crystal & symmetry & case & method & remark & result \\
\hline
SiC & P6$_3$mc, No. 186 & Al_Si at the (0001) double Shockley stacking fault (2SSF) of type (6,2), 4H polytype, Zhdanov notation read toward the Si face, charge state -1, relative to its bulk h site on the lower-energy side of the polar fault & r2SCAN (VASP) & not checked against measurements; uncertain by about 0.01 eV from the potential step across the fault & relative energy of the site in a cubic-stacked layer 0.9 Å from the fault centre towards the anion-terminated face 0.212 eV; site energy ΔE in a cubic stacking environment, 1.6 Å from the centre of the planar defect towards the cation-terminated face 0.146 eV; relative energy of the site in a cubic-stacked layer 3.5 Å from the fault centre towards the anion-terminated face 0.273 eV; site energy ΔE in a cubic stacking environment, 4.1 Å from the centre of the planar defect towards the cation-terminated face 0.074 eV; site energy ΔE in a cubic stacking environment, 14.2 Å from the centre of the planar defect towards the cation-terminated face 0.007 eV \\
Ge & P6$_3$/mmc, No. 194 & Ga substituting for Ge at the I3-type (T2) stacking fault on the (0001) plane, charge state -1, relative to its bulk site & PBEsol on rescaled r2SCAN geometries (VASP) & not checked against measurements & relative energy of the site with local hexagonal stacking at a distance of 1.2 Å from the middle of the fault -0.009 eV; site energy at 2.1 Å from the fault center (cubic stacking) -0.008 eV; relative energy of the site with local hexagonal stacking at a distance of 5.3 Å from the middle of the fault -0.011 eV \\
GaAs & F-43m, No. 216 & silicon replacing gallium at the intrinsic stacking fault on the (111) plane, +1 charge state, referenced to the corresponding bulk site on the energetically favored side of the polar fault & r2SCAN (VASP) & not checked against measurements; uncertain by about 0.005 eV from the potential step across the fault & relative energy of the site with local hexagonal stacking 0.4 Å from the fault midplane on the cation-face side -0.006 eV; relative defect energy ΔE at a hexagonal (h) site 2.9 Å from the fault mid-plane towards the anion-polar face 0.011 eV; site energy ΔE in a cubic stacking environment, 3.7 Å from the centre of the planar defect towards the cation-terminated face -0.013 eV; site energy ΔE in a cubic stacking environment, 10.2 Å from the centre of the planar defect towards the cation-terminated face 0.000 eV \\
Si & Fd-3m & Ti on Si's site at the coherent twin boundary on (111), charge 0, relative to its site in the bulk & PBEsol on rescaled r2SCAN geometries (VASP) & not checked against measurements & relative energy of the site with local hexagonal stacking at a distance of 1.2 Å from the middle of the fault -0.028 eV; site energy at 2.0 Å from the fault center (cubic stacking) -0.033 eV \\